Computed values

| Crystal | Symmetry | Method | Remark | Mean electron mass [electron masses] |
|---|---|---|---|---|
| Ba2CN2Br2 | C2/m | r²SCAN+D4 | - | 0.44 |
| HgMg3S4 | Cmmm, No. 65 | LDA | doubtful: the gap is so narrow that the bands may be inverted | 0.23 |